Simulation summary

* surface obtained by adding 1.2 Cl atoms per nm² to bare Mo(110), recoil ejection of MoCl from the surface, kick along the outward normal to the group MoCl as a whole with ligands that it shared with its neighbours, which has 10 Mo-Mo and 2 Cl-Mo bonds to the surface and whose Mo lies 1.92 Å below the highest atom, 0.84 nm² cell at 0 K: PBEsol on r²SCAN geometries (remark: the same calculation in r2SCAN missed its lab check on differences between elements' cohesive energies) frozen-geometry removal energy E$_{rem}$ of neutral MoCl 9.79 eV